With r2SCAN on HSE06 geometries, we obtain for the F_{O}-Fe_{Ga} associate in monoclinic Ga₂O₃ (charge 0, spin 2, on the O site with 3 Ga at a mean 1.91 Å and the Ga site with 6 O at a mean 2.00 Å, about C1 symmetry, nucleus: Ga with 4 O at 1.81 to 1.86 Å, 3.37 Å from the atom with the most spin) (remark: the isotropic part lacks core polarization; in a test radical the isotropic part was over 25% off the all-electron value) an isotropic hf interaction constant a of ⁶⁹Ga of 13.2 MHz and an anisotropic part (A∥ − a_iso)/2 of the ⁶⁹Ga hyperfine interaction of 0.73 MHz.